Simulation summary

optB88-vdW//rev-vdW-DF2 predicts that the reaction SiICH3* → SiCH3* + I* on Si-terminated C54-TiSi2(111) (remark: the same calculation in rev-vdW-DF2 missed its lab check) has an activation barrier relative to the adsorbed reactant of 0.31 eV. optB88-vdW//rev-vdW-DF2 predicts that CH3CH2CHC(ads) → CH2CH2CHC(ads) + H(ads) on the Ir(211) surface (remark: the same calculation in rev-vdW-DF2 missed its lab check) has an activation barrier relative to the adsorbed reactant of 0.49 eV. optB88-vdW//rev-vdW-DF2 gives the reaction RuO(dmpd)* → Ru(dmpd)* + O* on Ru(10-11) (dmpd: 2,4-dimethylpentadienyl) (remark: the same calculation in rev-vdW-DF2 missed its lab check) an activation barrier relative to the adsorbed reactant of 0.23 eV. RPBE//rev-vdW-DF2 predicts that the reaction SiCH3* → CH3* + Si* on Si-terminated hexagonal MoSi2(10-11) has an activation barrier relative to the adsorbed reactant of 1.57 eV. rev-vdW-DF2 predicts that NbCl5(ads) → NbCl4(ads) + Cl(ads) on Si-terminated NbSi2(10-12) (remark: this method missed its lab check; the surface itself rearranges; it probably has a faster way to split) has an activation barrier relative to the adsorbed reactant of 0.36 eV and a transition-state energy relative to the gas-phase reactant of -2.22 eV. RPBE//rev-vdW-DF2 gives the reaction AlH2(acac)* → AlH2* + acac* on Cu(111) (acac: acetylacetonate) (remark: only an estimate, as no saddle converged; further bonds break past the saddle) an activation barrier relative to the adsorbed reactant of 2.50 eV and a transition-state energy relative to the gas-phase reactant of 2.24 eV. r2SCAN+rVV10//rev-vdW-DF2 gives the reaction Al(N(CH3)2)2(CH3)* → Al(N(CH3)2)2* + CH3* on Al-terminated Al3Ta(110) (remark: the same calculation in rev-vdW-DF2 missed its lab check) an activation barrier relative to the adsorbed reactant of 1.18 eV and a transition-state energy relative to the gas-phase reactant of -1.92 eV. RPBE//rev-vdW-DF2 predicts that the reaction B2* → 2 B* on Ni-terminated δ-Ni2Si(100) (axes b < a < c) (remark: the saddle has no imaginary mode on a rigid slab; the surface itself rearranges) has an activation barrier relative to the adsorbed reactant of 0.22 eV. r2SCAN+rVV10//rev-vdW-DF2 predicts that the reaction Ta((CH3)3CNH)(NH2)* → Ta((CH3)3CNH2)(NH)* on N-terminated ε-TaN(10-11) (remark: the same calculation in rev-vdW-DF2 missed its lab check) has an activation barrier relative to the adsorbed reactant of 1.71 eV. r2SCAN+rVV10//rev-vdW-DF2 predicts that the cleavage of HF* to F* + H* on Mo(110) with a preadsorbed C adlayer of areal density 11.6 nm⁻² (cell cross-section 1.12 nm^2) (remark: the same calculation in rev-vdW-DF2 missed its lab check on clean surfaces' barriers; the surface itself rearranges; the layer rearranges into a lower form than its reference; an adsorbed state may be short-lived; the layer has a lower arrangement that the search missed; counts from the reactant's rearranged layer; the search may have missed a lower arrangement of the layer; may include a further rebuilding of the surface) has an activation barrier relative to the adsorbed reactant of 0.47 eV. RPBE//rev-vdW-DF2 predicts that dissociation of adsorbed CH3O into adsorbed CH3 and an adsorbed O atom on Al-terminated γ-TiAl(110) (remark: may include the slab's own magnetism; the program warned about an electronic state) has an activation barrier relative to the adsorbed reactant of 1.28 eV. rev-vdW-DF2 predicts that dissociation of adsorbed Rh(cyclo[C(CH2)CHCHCHCH]) into Rh* and cyclo[C(CH2)CHCHCHCH]* on Rh(111) (remark: this method missed its lab check; the saddle has no imaginary mode on a rigid slab) has an activation barrier relative to the adsorbed reactant of 0.40 eV.